At the MACE-MPA-0 (machine-learned potential) level, Ni3Zn [Pm-3m, cubic] (lattice parameters set to Ni3Al values) (remark: without LO-TO splitting) shows a highest phonon wavenumber at q = 0 (without LO–TO splitting) of 263 cm-1.
At the EAM (force field) level, Mo3Co [Pm-3n, cubic] (lattice parameters set to Mo3Al values) (remark: without LO-TO splitting) shows a highest phonon wavenumber at q = 0 (without LO–TO splitting) of 323 cm-1.